According to r2SCAN meta-GGA, a free-standing 2.25 nm thick (100) film of hafnium nitride (space group Fm-3m, no. 225) (10 atomic layers, 300 K, current along [011]) (remark: not checked against measurements) has a ballistic conductance per unit width for a Fermi level shift of -0.2 eV of 28.6 G₀/nm, a ballistic conductance per unit width for a Fermi level shift of -0.1 eV of 28.6 G₀/nm, a ballistic conductance per unit width for a Fermi level shift of +0.1 eV of 30.8 G₀/nm and a ballistic conductance per unit width for a Fermi level shift of +0.2 eV of 30.4 G₀/nm.

According to PBEsol on rescaled r²SCAN geometries, a free-standing 1.83 nm thick (110) film of TiAl (space group P4/mmm) (indices of the four-atom cell, 13 atomic layers, both faces Al-terminated, 300 K, current along [1-10]) (remark: not checked against measurements; functionals differ widely on its moments) has a ballistic conductance per unit width for a Fermi level shift of -0.2 eV of 17.6 G₀/nm, a ballistic conductance per unit width for a Fermi level shift of -0.1 eV of 17.1 G₀/nm, a ballistic conductance per unit width for a Fermi level shift of +0.1 eV of 16.8 G₀/nm and a ballistic conductance per unit width for a Fermi level shift of +0.2 eV of 17.6 G₀/nm.

According to r2SCAN meta-GGA, a free-standing 1.18 nm thick (111) film of molybdenum (space group Im-3m, no. 229) (13 atomic layers, with 5.8 F atoms/nm² adsorbed in an ordered layer on the top face, 300 K, current along [10-1]) (remark: not checked against measurements) has a ballistic conductance per unit width G/W of 6.05 G₀/nm, a ballistic Landauer conductance per cross-sectional area G/A of 0.396 ×10¹⁵ S/m², a specific ballistic conductance (G/A) divided by its bulk value of 0.344, a ratio of electrical conductivity to that of the bulk for a common constant relaxation time of 0.101 and a G_bal/G_bal,clean along the same crystal direction of 0.806.

At the RPBE on rescaled r²SCAN geometries level, a free-standing 1.17 nm thick (10-10) film of ruthenium (space group P63/mmc, no. 194) (10 atomic layers, both faces Ru-terminated and cut 0.78 Å above the next layer, with 8.7 F atoms/nm² adsorbed in an ordered layer on the top face, 300 K, current along [0001]) (remark: not checked against measurements; functionals differ widely on its moments) shows a ballistic conductance per unit width G/W of 14.0 G₀/nm, a ballistic Landauer conductance per cross-sectional area G/A of 0.918 ×10¹⁵ S/m², a specific ballistic conductance (G/A) divided by its bulk value of 0.556, a ratio of electrical conductivity to that of the bulk for a common constant relaxation time of 0.297, a percentage of ballistic conductance carried by majority-spin electrons of 52 % and a G_bal/G_bal,clean along the same crystal direction of 0.840.

According to RPBE on rescaled PBEsol geometries, a free-standing 1.73 nm thick (100) film of nickel (space group Fm-3m, no. 225) (10 atomic layers, 300 K, current along [011]) (remark: not checked against measurements; a lower magnetic state may have been missed) has a ballistic conductance per unit width G/W of 34.7 G₀/nm, a ballistic Landauer conductance per cross-sectional area G/A of 1.52 ×10¹⁵ S/m², a specific ballistic conductance (G/A) divided by its bulk value of 0.869, a ratio of electrical conductivity to that of the bulk for a common constant relaxation time of 0.837 and a percentage of ballistic conductance carried by majority-spin electrons of 33 %.

At the PBEsol on rescaled r²SCAN geometries level, a free-standing 0.78 nm thick (111) film of OsAl (space group Pm-3m, no. 221) (9 atomic layers, both faces Al-terminated, 300 K, current along [1-21]) (remark: not checked against measurements) shows a ballistic conductance per unit width G/W of 8.06 G₀/nm, a ballistic Landauer conductance per cross-sectional area G/A of 0.803 ×10¹⁵ S/m², a specific ballistic conductance (G/A) divided by its bulk value of 0.582 and a ratio of electrical conductivity to that of the bulk for a common constant relaxation time of 0.265.

According to r2SCAN meta-GGA, a free-standing 1.24 nm thick (111) film of titanium disilicide (space group Fddd, no. 70) (with a the shortest axis and c the longest, 20 atomic layers, both faces Si-terminated and cut 0.28 Å above the next Si layer, with 4.4 Cl atoms/nm² adsorbed in an ordered layer on the top face, 300 K, current along [1-10]) (remark: not checked against measurements) has a ballistic conductance per unit width for a Fermi level shift of -0.2 eV of 6.97 G₀/nm, a ballistic conductance per unit width for a Fermi level shift of -0.1 eV of 7.05 G₀/nm, a ballistic conductance per unit width for a Fermi level shift of +0.1 eV of 6.32 G₀/nm and a ballistic conductance per unit width for a Fermi level shift of +0.2 eV of 5.81 G₀/nm.

According to PBEsol + non-self-consistent spin-orbit coupling on rescaled r²SCAN geometries, a free-standing 2.2 nm thick (0001) film of niobium disilicide (space group P6222, no. 180) (10 atomic layers, 300 K, current along [10-10]) (remark: not checked against measurements) has a ballistic conductance per unit width for a Fermi level shift of -0.2 eV of 10.0 G₀/nm, a ballistic conductance per unit width for a Fermi level shift of -0.1 eV of 10.5 G₀/nm, a ballistic conductance per unit width for a Fermi level shift of +0.1 eV of 9.71 G₀/nm and a ballistic conductance per unit width for a Fermi level shift of +0.2 eV of 9.33 G₀/nm.

At the PBEsol on rescaled r²SCAN geometries level, a free-standing 1.42 nm thick (001) film of Os2Al3 (space group I4/mmm) (10 atomic layers, both faces Al-terminated and cut 1.26 Å above the next Os layer, 300 K, current along [110]) (remark: not checked against measurements) shows a ballistic conductance per unit width for a Fermi level shift of -0.2 eV of 12.7 G₀/nm, a ballistic conductance per unit width for a Fermi level shift of -0.1 eV of 10.4 G₀/nm, a ballistic conductance per unit width for a Fermi level shift of +0.1 eV of 8.47 G₀/nm and a ballistic conductance per unit width for a Fermi level shift of +0.2 eV of 7.76 G₀/nm.

At the PBEsol on rescaled r²SCAN geometries level, a free-standing 1.12 nm thick (100) film of tantalum carbide (space group Fm-3m, no. 225) (5 atomic layers, 300 K, current along [011]) (remark: not checked against measurements) shows a ballistic conductance per unit width G/W of 14.9 G₀/nm, a ballistic Landauer conductance per cross-sectional area G/A of 1.04 ×10¹⁵ S/m², a specific ballistic conductance (G/A) divided by its bulk value of 0.961 and a ratio of electrical conductivity to that of the bulk for a common constant relaxation time of 0.824.

According to PBEsol + non-self-consistent spin-orbit coupling on rescaled r²SCAN geometries, a free-standing 1.12 nm thick (10-10) film of molybdenum phosphide (space group P-6m2, no. 187) (8 atomic layers, unlike faces with the top one P-terminated, with 9.7 O atoms/nm² adsorbed in an ordered layer on the top face, 300 K, current along [0001]) (remark: not checked against measurements) has a ballistic conductance per unit width for a Fermi level shift of -0.2 eV of 7.91 G₀/nm, a ballistic conductance per unit width for a Fermi level shift of -0.1 eV of 7.48 G₀/nm, a ballistic conductance per unit width for a Fermi level shift of +0.1 eV of 7.26 G₀/nm and a ballistic conductance per unit width for a Fermi level shift of +0.2 eV of 6.92 G₀/nm.

According to RPBE on rescaled r²SCAN geometries, a free-standing 1.03 nm thick (100) film of Ta2Si (space group I4/mcm) (10 atomic layers, both faces Si-terminated, 300 K, current along [001]) (remark: not checked against measurements) has a ballistic conductance per unit width for a Fermi level shift of -0.2 eV of 7.47 G₀/nm, a ballistic conductance per unit width for a Fermi level shift of -0.1 eV of 7.53 G₀/nm, a ballistic conductance per unit width for a Fermi level shift of +0.1 eV of 6.87 G₀/nm and a ballistic conductance per unit width for a Fermi level shift of +0.2 eV of 7.18 G₀/nm.

At the PBEsol on rescaled r²SCAN geometries level, a free-standing 1.08 nm thick (001) film of zirconium trialuminide (space group I4/mmm, no. 139) (D023 structure, 7 atomic layers, both faces Al-terminated and cut 2.14 Å above the next Al/Zr layer, 300 K, current along [110]) (remark: not checked against measurements) shows a ballistic conductance per unit width for a Fermi level shift of -0.2 eV of 8.02 G₀/nm, a ballistic conductance per unit width for a Fermi level shift of -0.1 eV of 8.36 G₀/nm, a ballistic conductance per unit width for a Fermi level shift of +0.1 eV of 7.32 G₀/nm and a ballistic conductance per unit width for a Fermi level shift of +0.2 eV of 7.60 G₀/nm.

At the PBEsol on rescaled r²SCAN geometries level, a free-standing 0.57 nm thick (001) film of tantalum phosphide (space group I41md, no. 109) (4 atomic layers, unlike faces with the top one Ta-terminated, with 9 Cl atoms/nm² adsorbed in an ordered layer on the top face, 300 K, current along the more conductive in-plane <100> axis) (remark: not checked against measurements) shows a ballistic conductance per unit width for a Fermi level shift of -0.2 eV of 5.92 G₀/nm, a ballistic conductance per unit width for a Fermi level shift of -0.1 eV of 5.54 G₀/nm, a ballistic conductance per unit width for a Fermi level shift of +0.1 eV of 5.87 G₀/nm and a ballistic conductance per unit width for a Fermi level shift of +0.2 eV of 4.95 G₀/nm.

At the PBEsol on rescaled r²SCAN geometries level, a free-standing 0.59 nm thick (101) film of molybdenum disilicide (space group I4/mmm, no. 139) (6 atomic layers, both faces Si-terminated and cut 0.99 Å above the next Mo layer, with 7.4 N atoms/nm² adsorbed in an ordered layer on the top face, 300 K, current along [010]) (remark: not checked against measurements; partly reconstructed from the ideal cut; functionals differ widely on its moments) shows a ballistic conductance per unit width for a Fermi level shift of -0.2 eV of 4.98 G₀/nm, a ballistic conductance per unit width for a Fermi level shift of -0.1 eV of 4.71 G₀/nm, a ballistic conductance per unit width for a Fermi level shift of +0.1 eV of 4.24 G₀/nm and a ballistic conductance per unit width for a Fermi level shift of +0.2 eV of 4.86 G₀/nm.

At the PBEsol on rescaled r²SCAN geometries level, a free-standing 0.43 nm thick (111) film of RhAl (space group Pm-3m) (5 atomic layers, both faces Al-terminated, 300 K, current along [1-21]) (remark: not checked against measurements) shows a ballistic conductance per unit width for a Fermi level shift of -0.2 eV of 6.16 G₀/nm, a ballistic conductance per unit width for a Fermi level shift of -0.1 eV of 4.46 G₀/nm, a ballistic conductance per unit width for a Fermi level shift of +0.1 eV of 4.11 G₀/nm and a ballistic conductance per unit width for a Fermi level shift of +0.2 eV of 3.32 G₀/nm.